First-principles data

amorphous InGaZnO4 of low density (4.75 g/cm³), In atom (bonded to 5 O at 2.07 to 2.27 Å), defect-free, quenched sample 3
functional: LAK on r²SCAN geometries
remark: such values missed their lab check, which had only other elements; a learned potential made the glass
C_Q(¹¹⁵In): -215 MHz

CHCHCCHCHC on Co(0001)
functional: rev-vdW-DF2
q_ads (Bader): -1.32 e
adsorption-induced work function change at a coverage of one adsorbate per 0.85 nm²: -0.81 eV
highest unscaled harmonic adsorbate frequency ω_max: 3056 cm^-1

beta-silicon nitride, C_N-P_Si associate, charge -1, spin 1/2, on the N site with 3 Si at a mean 1.74 Å, about Cs symmetry, nucleus: N with 2 Si at 1.68 to 1.71 Å and 1 P at 1.82 Å, 1.82 Å from the atom with the most spin, mean of 2 alike
functional: r²SCAN on HSE06 geometries
remark: this charge is never the stable one
¹⁴N quadrupole coupling constant e²qQ/h: -2.43 MHz
Voronoi atomic spin population ρ: 0.156 electrons

one adsorbed Rh atom on the bare (100) surface of TiN
functional: RPBE
remark: the same calculation in r2SCAN+rVV10 missed its lab check on barriers; the program warned about an electronic state
surface migration energy by the hopping mechanism, easiest direction: 0.447 eV

diamond cubic silicon, Reᵢ center, net spin moment: 0 μB for charge +1, 1 μB for charge 0
functional: HISS
remark: from an extrapolated curve; such barriers missed their lab check, and real ones can be far lower
ΔEb for electron capture, q = +1 (classical, from potential energy curves along the configuration coordinate): 1.88 eV

cubic trinickel silicide (Ni₃Si) (Pm3̄m, No. 221), Hᵢ center, H₂ partial pressure of 1 bar, provided no compound precipitates
functional: r2SCAN
remark: not checked against measurements
log₁₀ ceq (dissolved H atoms per host atom, T = 100 °C): -2.5
log₁₀ ceq (dissolved H atoms per host atom, T = 400 °C): -3.2
log₁₀ ceq (dissolved H atoms per host atom, T = 800 °C): -3.5

electron-attachment-induced NH₃ loss from gas-phase BH₂(NH₃) giving BH₂⁻
functional: ωB97M-V//ωB97X-D3(BJ)
remark: not checked against measurements; a ground state's spin is unsure
0 K thermochemical limit for the reaction: 1.03 eV

InGaZnO4 (R3m) with Nb on 11.1% of the In sites (1.4×10²¹ cm⁻³), crystal with Ga and Zn in separate layers, periodic array of neutral dopants, at the undoped r2SCAN lattice, site symmetry m, no spin-orbit coupling
functional: HSE06 on r²SCAN geometries
remark: not checked against measurements; another form is close in energy, and other methods may prefer it
mean energy of the second-lowest minority-spin Nb d level in the conduction band (above the valence band edge): 5.85 eV
bottom of the second-lowest minority-spin Nb d level in the conduction band (above the valence band edge): 5.37 eV
top of the second-lowest minority-spin Nb d level in the conduction band (above the valence band edge): 6.12 eV
filling of the second-lowest minority-spin Nb d level in the conduction band: 0.0 %
share on Nb of the second-lowest minority-spin Nb d level in the conduction band: 52 %

AlAs (F-43m), antiphase boundary on (110), after sliding sideways from the ideal structure, under 3% tensile strain along the plane's normal, counting the work against that constant stress, repeated every 31 Å
functional: r2SCAN
remark: not checked against measurements
computed bandgap narrowing: 0.435 eV
valence band maximum relative to that of the perfect crystal: 0.329 eV
conduction band minimum relative to that of the pristine bulk: -0.106 eV

Ru growth on Ru(0001) by thermal ALD, half-cycle A: RuF₅, half-cycle B: HCHO, doses: 10 Pa for 2 s then 100 Pa for 10 s, with 5 s purges
functional: a mean-field microkinetic model on RPBE//rev-vdW-DF2 (worse than guessing on published processes)
remark: this model missed its lab check; no growth of Ru; that may be false, as this functional puts deposition too far uphill
net number of Ru atoms deposited per unit area per cycle at 100 °C: 0.00 atoms/nm²
net number of Ru atoms deposited per unit area per cycle at 200 °C: 0.00 atoms/nm²
net number of Ru atoms deposited per unit area per cycle at 300 °C: 0.00 atoms/nm²

orthorhombic titanium disilicide (TiSi₂) (Fddd, No. 70), freestanding (001) thin film (t = 1.7 nm), cell with a < b < c, thickness: 8 atomic layers, top-face N coverage: 5.1 at./nm² (ordered adlayer), 300 K, transport direction: [11̄0], site-projected in atomic spheres
functional: r2SCAN
remark: magnetic here, unlike the bulk, perhaps spuriously; functionals differ widely on its moments
G_ads/G_total (ballistic, adsorbed N): 1.1 %
ballistic conductance projected onto layer 1 from the top (Ti + Si), normalized to the total: 15.2 %
ballistic conductance projected onto layer 2 from the top (Ti + Si), normalized to the total: 12.9 %
ballistic conductance projected onto layer 3 from the top (Ti + Si), normalized to the total: 11.7 %
ballistic conductance projected onto layer 4 from the top (Ti + Si), normalized to the total: 11.0 %
ballistic conductance projected onto layer 5 from the top (Ti + Si), normalized to the total: 10.5 %

aqueous equilibrium [Zn(C2H5O7P2)(H2O)4]⁻ ⇌ [Zn(C2H4O7P2)(H2O)3]²⁻ + H2O + H⁺, ligand, in any protonation state: 1-hydroxyethane-1,1-diphosphonate
functional: r²SCAN-D4/SMD//B3LYP-D4 with no outer waters and a literature proton hydration energy
remark: the same calculation in ωB97M-V/SMD missed its lab check; the method's mean absolute error on like measurements is 4.0 log units
pK_a at 25 °C: 10.8

SiH₂Cl₂ on Mo(321)
functional: r²SCAN+rVV10//rev-vdW-DF2
remark: the same calculation in rev-vdW-DF2 missed its lab check on binding energies; some starts fell apart, so it may be short-lived
harmonic Gibbs free energy of adsorption at 10 Pa and 200 °C: 0.22 eV
harmonic Gibbs free energy of adsorption at 10 Pa and 300 °C: 0.46 eV
harmonic Gibbs free energy of adsorption at 10 Pa and 400 °C: 0.70 eV

a-SiO₂ (4.1 OH/nm²), band of the antisymmetric Si-O stretch of O bonded to two Si (one mode per cell) at the reacting site after the step O-H* + Si2Cl6 → O-Si(SiCl3)Cl2* + HCl (SiCl3 = trichlorosilyl), supercell cross-section 1.5 nm²
functional: rev-vdW-DF2
remark: one small patch, and a learned potential made the glass; the product may have lower forms
mean bond distance of the stretching bonds: 1.626 Å

hexagonal palladium silicide (Pd₂Si) (P6̄2m, No. 189), freestanding (0001) thin film (t = 0.55 nm), 3 atomic layers thick, each surface Pd/Si-terminated and cut 1.75 Å above the underlying Pd/Si layer, T = 300 K, current in the [112̄0] direction
functional: r2SCAN
remark: not checked against measurements
ballistic conductance per width G/W at -0.2 eV relative to the Fermi level: 2.76 G₀/nm
ballistic conductance per width G/W at -0.1 eV relative to the Fermi level: 3.54 G₀/nm
ballistic conductance per width G/W at +0.1 eV relative to the Fermi level: 6.65 G₀/nm
ballistic conductance per width G/W at +0.2 eV relative to the Fermi level: 6.42 G₀/nm

gaseous HfF4(NH3), name: amminetetrafluorohafnium
functional: ωB97M-V//ωB97X-D3(BJ)
remark: the ion is at best metastable
contribution of hafnium 5d atomic orbitals to the molecular orbital holding the excess electron in the dissociated anion: 50 %
contribution of hafnium 6s atomic orbitals to the molecular orbital holding the excess electron in the dissociated anion: 41 %
excess-electron orbital weight outside the occupied shells of the isolated atoms (dissociated anion): 5 %
RMS radius of the excess-electron orbital in the fragmented anion: 1.8 Å

diamond (carbon), As_C center, charge +1, defect conc. 1E20 cm-3, w/o free-carrier scattering
functional: r²SCAN + T-matrix and Boltzmann transport
remark: this method missed its lab check on dopants that give free carriers
κ_lat at 300 K with the defects modeled as pure mass disorder: 598 W m-1 K-1
lattice thermal conductivity at 300 K with defect scattering from force-constant changes only: 1300 W m-1 K-1

O adsorbed on the clean a-Al₂O₃ surface, coverage of 0.90 nm⁻²
functional: r²SCAN+rVV10
remark: one small patch, and a learned potential made the glass
d_min(O_ads-Al_surf): 1.74 Å
d(O_ads–O_surf), shortest: 1.55 Å

gaseous Mo(CO)4(CNMe)⁺, doublet, cation of: tetracarbonyl(methyl isocyanide)molybdenum
functional: ωB97X-D3(BJ)
shortest centre–ligand Mo–C bond distance: 2.005 Å
center-to-ligand d_max(Mo–C): 2.173 Å
smallest C–Mo–C bond angle: 88 °
widest C–Mo–C angle: 179 °

CH₃CHCHC(ads) → CH₂CHCHC(ads) + H(ads) on the Ir(211) surface
functional: harmonic transition-state theory on r²SCAN+rVV10//rev-vdW-DF2
remark: the same calculation in rev-vdW-DF2 missed its lab check on barriers
log10(kf/s⁻¹) at 200 °C: 8.1
log10(kf/s⁻¹) at 300 °C: 8.9
log10(kf/s⁻¹) at 400 °C: 9.4
log10 of the reverse rate coefficient in s⁻¹ per surface site at 300 °C, for unit coverages of the reacting species: 1.3

SiF2 adsorbed on bare W(110), coverage 0.88 per nm², intact
functional: r²SCAN+rVV10
d_min(Si_ads-W_surf): 2.51 Å
d_min(F_ads-W_surf): 2.36 Å
maximum change in Si–F bond length upon adsorption: 0.101 Å

amorphous In-Ga-Zn oxide (In:Ga:Zn = 1:1:2), Ga atom (bonded to 4 O at 1.83 to 1.90 Å), defect-free, quenched sample 1
functional: LAK on r²SCAN geometries
remark: such values missed their lab check; a learned potential made the glass; the sign means little, as η is near 1
nuclear quadrupole coupling constant C_Q of ⁷¹Ga: 15.7 MHz

amorphous InGaZnO_x (In/Ga/Zn molar ratio 5/1/3), O atom (bonded to 3 In and 1 Zn; 3.12 Å from the defect) (the higher in coupling of 2 such) at an O vacancy holding one H (charge +1; as H on metal; the missing O was bonded to 3 In and 1 Zn; nearest metals In at 2.0 Å, In at 2.4 Å, In at 2.5 Å, Zn at 2.9 Å and In at 3.4 Å)
functional: r2SCAN
remark: such values missed their lab check; a learned potential made the glass; the structure isn't a minimum in HSE06
¹⁷O quadrupolar coupling constant C_Q: 1.44 MHz
EFG tensor asymmetry: 0.51

gaseous RuHF3, name: trifluorohydridoruthenium
functional: ωB97X-D3(BJ)
remark: a ground state's spin is unsure
net Hirshfeld charge on the Ru atom: 0.72 e
net Hirshfeld charge on the H atom: -0.02 e
Hirshfeld partial charge on each fluorine atom: -0.23 e

Ti in place of one Si atom 0.5 Å below the Si-terminated tetragonal MoSi2(112) surface, Ti relaxes off the site
functional: rev-vdW-DF2
remark: this method missed its lab check on pure metals
ΔE_sub (Ti from Ti(s), Si to Si(s)): 0.15 eV
segregation energy relative to the equivalent site 4.4 Å below the surface (negative if this site is favored): -0.42 eV

monoclinic hafnium oxide (P2₁/c, No. 14), Au_Hf center, net spin moment: 0 μB for charge -1, 1 μB for charge -2
functional: HSE06
remark: such values missed their lab check
emission FWHM at 0 K for electron capture in charge state -1: 0.61 eV

amorphous InGaZnO_x (In/Ga/Zn molar ratio 1/1/4), Ga atom (bonded to 4 O; 3.85 Å from the defect) at an O vacancy holding one H (charge +1; as H on metal; the missing O was bonded to 1 In and 3 Zn; nearest metals Zn at 1.7 Å, Zn at 1.9 Å, In at 2.2 Å, Zn at 2.5 Å and Ga at 3.6 Å)
functional: HSE06 on r²SCAN geometries
remark: such values missed their lab check; a learned potential made the glass
nuclear quadrupole coupling constant C_Q of ⁷¹Ga: -17.7 MHz

gaseous ZnCl2(CO)
functional: PBE0-D3(BJ)
d(Zn-Cl), centre to ligand: 2.092 Å
d(Zn-C), centre to ligand: 2.486 Å
central Zn atomic charge from intrinsic atomic orbitals: 1.35 e
atoms-in-molecules (AIM) charge of the central Zn atom: 1.12 e

P42/nmc tetragonal ZrO₂ containing 6.25% yttrium and 6.25% niobium on the metal sites, 0% biaxial strain relative to the polar phase's (001) plane, lowest-energy orientation for this phase, one Zr₂₈Y₂Nb₂O₆₄ SQS cell
functional: PBEsol
remark: not checked against measurements
orientationally averaged ε∞: 5.55

hydrogen interstitial (H_i) in amorphous In-Ga oxide with In:Ga = 1:2, simulation cell of 180 atoms, sample ID 6, Fermi level at the conduction band bottom, energies vs. ½H₂
functional: HISS
remark: a learned potential made the glass; not checked against measurements
formation energy at the most stable site in charge state +1: -0.41 eV
defect formation energy at the lowest-energy site (q = -1, only the hydride counted for q = -1): 0.05 eV
formation energy E_f at the most favorable site for OH with two neighboring trapped electrons at charge -1: -0.24 eV

the reaction Rh(CH2CHCHCH2)(Cp)* + O* → Rh(CH2CHCCH2)(Cp)* + OH* on Rh(211)
functional: r²SCAN+rVV10//rev-vdW-DF2
remark: the same calculation in rev-vdW-DF2 missed its lab check; the slab's lower magnetic state isn't used
activation energy Ea (reference: reactants adsorbed separately): 1.28 eV

reaction of Ir(CH₂CHCH₂)* with H* to form Ir* and CH₃CHCH₂* on Si-terminated IrSi(011) (cell with b < a < c)
functional: harmonic transition-state theory on optB88-vdW//rev-vdW-DF2
remark: the same calculation in rev-vdW-DF2 missed its lab check on barriers; the saddle is only one stage's, and another may be higher; the barrier may be far too high, as the path may not begin at the reactant's lowest pose; DFT didn't follow the whole path
log10 of the forward rate constant in site⁻¹ s⁻¹ at 200 °C and unit coverages: -4.3
log10 of the forward rate constant in site⁻¹ s⁻¹ at 300 °C and unit coverages: -1.2
log10 of the forward rate constant in site⁻¹ s⁻¹ at 400 °C and unit coverages: 0.9
log10 of the reverse rate coefficient in s⁻¹ per surface site at 300 °C, for unit coverages of the reacting species: 6.7